Calculated properties

We ran r2SCAN+D4 on K2CdThTeS3 in Pm, monoclinic and found that its hole mass (harmonic mean over directions) is 0.577 m_e and its energy of mixing from K2CdThTe4 and K2CdThS4 in the P2/m structure is -7.323 meV/atom. We ran DFT-r2SCAN on LiAg3TiSeS3 in R3m, rhombohedral and found that its hole mass (harmonic mean over directions) is 0.669 m_e and its highest zone-centre vibration of the computed cell is 359.9 cm⁻¹.